DFT results

When *CH₃NC(CH₃)O → *CH₃C(O)NCH₂ + *H over Ru(101̄5) is calculated with RPBE//rev-vdW-DF2, the energy barrier for the surface reaction from the adsorbed initial state is 0.98 eV.